DFT results

- gaseous Ag(NEtMe): PBE0-D3(BJ) Ag-N bond length (central atom to ligand) 2.069 Å, IAO partial charge of the central Ag atom 0.43 e, q(Ag) of the central atom from Bader analysis 0.39 e
- gaseous Ag(Me-amd)⁺, doublet, cation of: (N,N'-dimethylacetamidinato)silver: ωB97X-D3(BJ) r(Ag-N) (center to ligand) 2.342 Å, bond angle ∠(N–Ag–N) 56 deg
- gaseous Ag(iPr-fmd), iPr-fmd: N,N'-diisopropylformamidinato: PBE0-D3(BJ) Ag-N bond length (central atom to ligand) 2.267 Å, IAO partial charge of the central Ag atom 0.61 e, q(Ag) of the central atom from Bader analysis 0.56 e
- gaseous [Ag(NMe2)]2: PBE0-D3(BJ) Ag-N bond length (central atom to ligand) 2.247 Å, IAO partial charge of the central Ag atom 0.54 e, q(Ag) of the central atom from Bader analysis 0.46 e, separation of the two central atoms 2.700 Å